First-principles data

Task: estimate the r2SCAN result for ZrO2 (space group Pca21) (polar orthorhombic structure with a > c > b, pulled along [001], all other stress components relaxed to zero).
Answer: separation of the zirconium–oxygen neighbours most extended by the load at 7.9% applied tensile strain 2.368 Å, separation of the zirconium–oxygen neighbours most extended by the load at 8.8% applied tensile strain 2.458 Å and separation of the zirconium–oxygen neighbours most extended by the load at 10% applied tensile strain 2.674 Å

Q: What does HSE06 on r²SCAN+rVV10 geometries give for cubic rocksalt (B1) AlN with zinc and germanium substituting 8.33% and 8.33% of the cations, respectively (fully relaxed, single Al40Zn4Ge4N48 SQS) (remark: this method missed its lab check)?
A: The calculated energy band gap (counting any defect levels) is 3.95 eV.

Q: What does r²SCAN + Kubo-Greenwood on PBEsol geometries give for randomly placed C atoms on Si sites in ZrSi2 (space group Cmcm) (5.9 per 100 lattice sites, or 9% of the Si sites, atoms at rest, averaged over directions) (remark: over 15% unsure, as the sampled cells differ)?
A: The residual resistivity ρ0 is 100 μΩ·cm and the residual electrical resistivity normalized by defect concentration is 17 μΩ cm per % of sites.

Task: estimate the ωB97X-D3(BJ) result for the product complex of the gas-phase ligand exchange Mo(CH2CHCH2)4 + AlH3 → MoH(CH2CHCH2)3 + AlH2(CH2CHCH2) (singlet).
Answer: molar entropy at 298 K and 1 bar referenced to the isolated reactants -117.0 J/(mol K), length of the extra molybdenum-aluminum bond connecting the two reaction partners 2.67 Å, Mo-Al Mayer bond order (extra bond between the reactants) 0.46, length of the extra molybdenum-hydrogen bond connecting the two reaction partners 1.83 Å, Mo-H Mayer bond order (extra bond between the reactants) 0.42 and net Hirshfeld charge on the first reactant moiety -0.01 e

Q: What does r²SCAN (VASP) give for La_Au at the (111) intrinsic stacking fault in Au (space group Fm-3m)?
A: The relaxation volume Ω_rel in the bulk-like region distant from the fault is 16.8 Å^3.

Task: estimate the DD-PBE0 on HSE06 geometries result for a Hf–N defect pair (Hf_Al–N_O) in θ-Al2O3 (space group C2/m) (charge -1, spin 1/2, on the Al site with 6 O at a mean 1.93 Å and the O site with 4 Al at a mean 1.93 Å, about Cs symmetry, nucleus: Al with 6 O at 1.83 to 2.02 Å, 4.44 Å from the atom with the most spin).
Answer: ²⁷Al quadrupolar coupling constant -5.16 MHz and site spin magnetisation (Voronoi-cell integration) 0.008 electrons

Task: estimate the PBEsol result for (La, N) co-substituted perovskite BaZrO3 (1 La on Ba sites and 1 N on O sites per 8 formula units) (most stable of the configurations tested, unstressed, P1 space group) (remark: not checked against measurements).
Answer: minimum Γ-point optical phonon wavenumber (40-atom cell, without LO/TO splitting) 38 cm^-1 and highest Γ-point optical phonon frequency (40-atom cell, without LO-TO splitting) 800 cm^-1

Task: estimate the r²SCAN+rVV10 result for cubic rocksalt (B1) GaN with zinc and molybdenum substituting 25% and 8.33% of the cations, respectively (fully relaxed, single Ga32Zn12Mo4N48 SQS).
Answer: effective coordination number around Ga 5.6, mean bond distance of Ga to its bonded neighbours 2.098 Å, effective coordination number around Zn 5.7, mean bond distance of Zn to its bonded neighbours 2.186 Å, effective coordination number around Mo 4.2 and mean bond distance of Mo to its bonded neighbours 1.945 Å

Q: What does HSE06 on r²SCAN geometries give for an In atom (bonded to 6 O; 2.57 Å from the defect) at interstitial H (charge +1; as a hydroxyl; nearest metals Zn at 2.3 Å, Zn at 2.3 Å, In at 2.5 Å, In at 2.6 Å and In at 2.7 Å) in non-crystalline In-Zn oxide of metal composition In:Zn = 5:1 (remark: such values missed their lab check, which had only other elements; a learned potential made the glass)?
A: The ¹¹⁵In C_Q is -245 MHz.

Task: estimate the PBEsol result for H diffusion along the coincidence interface of Ru(0001) with TiN(001) (lattices matched 16:11 by surface cells, in-plane rotation 4.3°, TiN lattice strained to fit by 3.1% and -0.2%) (remark: the same calculation in r2SCAN missed its lab check; an idealized interface).
Answer: interstitial H Em ∥ [2-1-10] 0.52 eV and interstitial H Em ∥ [01-10] 0.52 eV

Q: What does PBEsol ΔSCF on r²SCAN geometries give for Ta on Hf's site next to Zr on Hf's site in monoclinic HfO2 (space group P21/c) (charge +1, atom: O with 1 Ta at 2.05 Å, 2 Hf at 2.19 to 2.29 Å and 1 Zr at 2.33 Å, 2.1 Å from the defect) (remark: such values missed their lab check)?
A: The O 1s XPS chemical shift vs. the equivalent site in the defect-free crystal is 0.35 eV and the O 1s binding energy minus its site-averaged value in the defect-free lattice is 0.59 eV.

Task: estimate the r2SCAN result for the V_Rh–He complex in RhSi (space group Pnma) (remark: not checked against measurements).
Answer: log10 of the vacancy-to-host-atom ratio at which half of the helium is trapped at 100 °C -31.0, log10 of the vacancy-to-host-atom ratio at which half of the helium is trapped at 400 °C -17.4 and log10 of the vacancy-to-host-atom ratio at which half of the helium is trapped at 800 °C -11.2

Q: What does HSE06 give for a vacancy of As next to interstitial H in zinc-blende GaAs (space group F-43m) (net spin 1 μB at charge -1 and 0 μB at charge -2) (remark: one charge is never the lowest (negative U); the same atoms are lower as another defect; one vibration describes it poorly; from an extrapolated curve; such barriers missed their lab check, and real ones can be far lower)?
A: The classical hole-capture energy barrier from the crossing of the configuration-coordinate curves, initial charge -2 is 1.50 eV.

Task: estimate the RPBE//rev-vdW-DF2 result for the splitting of adsorbed SiH2Cl2 into adsorbed SiH2Cl and one chlorine adatom on Si-terminated TaSi2(10-12) with silicon predeposited at an areal density of 11.8 atoms/nm² (in-plane cell area 1.53 nm²) (remark: it binds differently on the clean surface).
Answer: change in transition-state energy from the clean surface, with both energies relative to the gas 0.86 eV

Q: What does DD-RSH-CAM give for a Mn atom occupying a Ge lattice site in rutile GeO2 (space group P42/mnm)?
A: The nearest-neighbor Mn-O distance (charge state +1) is 1.81 Å, the off-center distance of the Mn dopant, charge state +1 is 0.13 Å, the nearest-neighbor Mn-O distance (charge state 0) is 1.88 Å, the off-center distance of the Mn dopant, charge state 0 is 0.00 Å, the nearest-neighbor Mn-O distance (charge state -1) is 1.92 Å and the off-center distance of the Mn dopant, charge state -1 is 0.00 Å.

Task: estimate the r²SCAN+rVV10 result for the reaction Si-C + HCl → Si-Cl + H-C of one molecule with one Si-C bond in H-free a-SiO_xC_y with 9 at.% C (cell composition Si42C10O64) (at one 1.88 Å Si–C bond selected for a low transition-state energy, attacked Si coordinated by 2 O and 2 C, leaving C by 4 Si at 87°, 109° and 139° to that bond) (remark: this method missed its lab check on reaction energies; the glass is a bond-switching model).
Answer: ΔEr with respect to the isolated gas molecule and the empty glass host (exothermic if < 0) 0.80 eV

Q: What does HISS give for interstitial O near the Ge(001)/HfO2 interface (7.2 Å into the Ge from interface 2, the lower (001) face of Ge against HfO2, bonded to 2 Ge at charge 0) (remark: one site in one model; shallow levels aren't counted)?
A: The defect charge stable across the Ge bandgap is 0.00 e.

Task: estimate the r²SCAN molecular dynamics result for the recoil ejection of H from the surface of (2×1)-reconstructed Si0.5Ge0.5(100) surface with one H bonded to each dimer atom and 4.9 HCl per nm² added afterward (H atom 1.98 Å below the topmost atom, with 1 H-Ge bond to the surface, 3.443 eV recoil along the outward surface normal, 1.22 nm² cell, 0 K, single trajectory).
Answer: instantaneous restoring force experienced by H at time 41.34 fs 0.00 eV/Å

Task: estimate the harmonic transition-state theory on r²SCAN+rVV10//rev-vdW-DF2 result for the elementary step SiH4* → SiH3* + H* on Mo3Si(110) (Si termination) with N(CH3)2 pre-adsorbed at 3.7 per nm² (in-plane cell area 1.35 nm²) (remark: the same calculation in rev-vdW-DF2 missed its lab check on clean surfaces' barriers; the layer rearranges into a higher form than its reference, and a lower one may exist; the search may have missed a lower arrangement of the layer).
Answer: log₁₀ of the forward rate constant kf (s⁻¹) at 200 °C 9.0, log₁₀ of the forward rate constant kf (s⁻¹) at 300 °C 9.8, log₁₀ of the forward rate constant kf (s⁻¹) at 400 °C 10.3, base-10 logarithm of the per-site reverse rate constant in s⁻¹ at 300 °C and unit coverages 12.1 and log10(reaction probability per collision from the gas) at 300 °C, site blocking by the layer ignored 0.0

Task: estimate the LDA result for α-In2Se3-type GaInSeTe2 monolayer, atomic planes Te/Ga/Se/In/Te from bottom to top (AbCaB phase, octahedral–octahedral, middle anion central, independently optimized lattice, zero at the polar form with the fourfold cation beneath) (remark: not checked against measurements; the gap closes away from the polar form, so it's sensitive to the k-mesh).
Answer: relative energy with respect to the polar structure 425.15 meV per 5-atom cell

Q: What does HSE06 give for a F–W defect pair (F_O–W_Hf) in ordered Hf0.5Zr0.5O2 (space group Pc) (polar orthorhombic phase, Hf and Zr in alternate (001) planes, charge 0, spin 3/2, on the O site with 2 Hf and 1 Zr at a mean 2.11 Å, about C1 symmetry, nucleus: O with 1 Hf at 2.04 Å and 2 Zr at 2.04 to 2.15 Å, 2.8 Å from the atom with the most spin)?
A: The ¹⁷O principal hyperfine coupling constant (smallest in magnitude) is -9.12 MHz, the oxygen-17 hyperfine interaction tensor eigenvalue with the middle absolute value is -9.21 MHz, the largest-magnitude principal value of the ¹⁷O hyperfine tensor is -12.4 MHz and the core contribution to the ¹⁷O Fermi contact term is 0.54 MHz.

Q: What does r²SCAN with a full core hole give for an O atom (neighbours Zn at 2.17 Å (which has 5 O), In at 2.27 Å (5 O), In at 2.28 Å (5 O), In at 2.30 Å (5 O), In at 2.31 Å (6 O); 2.33 Å from the defect) at an O vacancy (charge 0; the missing O was bonded to 3 In; nearest metals In at 1.7 Å, In at 2.3 Å, In at 2.5 Å, In at 3.0 Å and In at 3.2 Å) in non-crystalline In-Zn oxide of metal composition In:Zn = 2:1 (remark: such values missed their lab check; a learned potential made the glass; the structure isn't a minimum in HSE06)?
A: The oxygen K-edge absorption threshold shift ΔE relative to the same atom in the absence of the defect is -0.23 eV and the shift in the center of gravity of the O K-edge absorption relative to the same atom without the defect is -0.10 eV.

Q: What does TASK give for interstitial-type O defect near the boundary of non-crystalline Hf0.5Zr0.5O2 on non-crystalline SiO2 (on the a-Hf0.5Zr0.5O2 side, 1.2 Å from interface 1, bonds to Zr: 3 at charge +1, 3 at charge -2) (remark: one site in one model; one charge is only metastable; the glass itself may hold the carrier; includes a wider rearrangement of the stack; the defect moves or rebonds away from this site; not converged with the cell's size; the same calculation in HSE06 missed its lab check)?
A: The E(+1/0) − EV, with EV of amorphous Hf0.5Zr0.5O2 is -0.70 eV.

Task: estimate the TASK on r²SCAN geometries result for InSb (F-43m) with Te on 3.12% of the Sb sites (4.5×10²⁰ cm⁻³) (periodic array of neutral dopants, at the undoped r2SCAN+rVV10 lattice, no spin-orbit coupling) (remark: not checked against measurements).
Answer: number of free electrons donated by each dopant atom 1

Q: What does a collision-limit estimate on r²SCAN-D4//PBE0-D3(BJ) give for the gas-phase reaction HfF(OMe)3 → HfF(OMe)2 + OMe (remark: not checked against measurements)?
A: The upper bound on log10(k∞/s⁻¹) at 200 °C is -31.9, the upper bound on log10(k∞/s⁻¹) at 300 °C is -22.9 and the upper bound on log10(k∞/s⁻¹) at 400 °C is -16.5.

Task: estimate the rev-vdW-DF2 result for CuI on the CH3-modified CuAl2(001) slab (θ phase, aluminum termination, initial CH3 surface density 6.8 per nm²) (in-plane cell area 1.46 nm²) (remark: this method missed its lab check on clean surfaces; the surface itself rearranges; the layer rearranges into a higher form than its reference, and a lower one may exist).
Answer: E_ads (negative if bound) -2.86 eV and ΔE_ads relative to the clean surface (positive = weaker adsorption) 0.33 eV

Task: estimate the r²SCAN+rVV10 result for one N2 molecule in amorphous TiO2 (at one cell's bottleneck, in a ring of 7 Ti and 7 O atoms, centred 1.51 Å from the nearest atom of the undisturbed glass, closest contact N to Ti 2.21 Å, at the transition state) (remark: a learned potential made the glass; bonds of the glass change; a lower path may be missing).
Answer: Bader charge q_mol of the molecule -0.15 e, intramolecular bond length 1.116 Å, max. glass-atom displacement 1.01 Å and glass strain energy 2.42 eV

Task: estimate the HISS result for a Si dangling bond (backed by three O) with added F near the interface of SiO2 on Si0.75Ge0.25(001) strained to Si (3.6 Å into the amorphous SiO2 from interface 2) (remark: one site in one model; shallow levels aren't counted; a lower structure may be missing).
Answer: stable charge state across the Si0.75Ge0.25 band gap 0.00 e

Task: estimate the r2SCAN result for ordered Ti-for-Ru substitution (1 per 16 Ru sites) in Ru (space group P63/mmc) (electrically neutral P-6m2 cell of Ru15Ti, tensile test along [0001], fully relaxed apart from the imposed strain) (remark: run without spin, though a magnetic state lies lower at the highest stress).
Answer: volumetric strain at a tensile strain of 15% 8.6 %

Q: What does rev-vdW-DF2 give for AlF3(ads) on Rh(100) (remark: this method missed its lab check)?
A: The E_ads (negative if bound) is -1.33 eV and the ΔEf (vs. Al(s), HF(g), H2(g)) is -5.05 eV.

Q: What does r²SCAN on r²SCAN+rVV10 geometries give for 2H-MoTe2 (space group P63/mmc) with V replacing 2% of the Mo atoms (2.6×10²⁰ cm⁻³) (bulk layered compound, periodic impurities in the neutral charge state, lattice vectors from r2SCAN+rVV10 before doping, SOC off) (remark: not checked against measurements; the sampled k-points may miss some valleys)?
A: The Fermi energy below the valence band edge for jellium doping of the pure host to the same hole density is 0.096 eV.

Q: What does PBEsol give for a lone Mn adatom on biaxially stretched single-layer WS2 (1.5% tensile strain) (remark: the same calculation in r2SCAN+rVV10 missed its lab check on metal adatoms; a closer site of lower spin may have been missed; functionals disagree on its spin)?
A: The Eb of the adatom relative to the free atom (negative = bound) is -1.044 eV.